With HSE, we obtain for Co on Al's site in zinc-blende AlP [F-43m] (charge -1, 3 unpaired electrons) a Co–P distance to the 4 nearest P neighbors of 2.35 angstrom and a Co–P stretching force constant for the 4 nearest P neighbors of 5.3 eV/Å².